First-principles data

1. MgHg2ZnS4 (P3m1): CAM-B3LYP theoretical band gap 4.00 eV
2. HfPtS4 (P-3m1, #164): optB88-vdW theoretical band gap 0.68 eV
3. IrPt7 (Fm-3m, #225): r2SCAN theoretical band gap 0.00 eV
4. Bi4Se3 (R-3m, #166): r2SCAN+D4 theoretical band gap 0.00 eV
5. BaMgO2 (P4/nmm, #129): LDA theoretical band gap 2.60 eV
6. ScGe2TaO6 (Amm2): sX-LDA theoretical band gap 3.62 eV
7. Cs2PdF6 (P-3m1, #164), P = 5 GPa: r2SCAN theoretical band gap 2.77 eV
8. ordered Ba0.5Ca0.5Si2 (C222_1, #20): PBEsol theoretical band gap 0.00 eV
9. Li5AlO4 (P2/m, #10): HSE06 theoretical band gap 7.01 eV
10. Ti3Mo (Cmcm, #63): HSE06 theoretical band gap 0.00 eV
11. BaMgAsH (P4/nmm): DD-RSH-CAM theoretical band gap 2.07 eV
12. Mg2ScWS3O3 (P1, #1): r2SCAN theoretical band gap 0.00 eV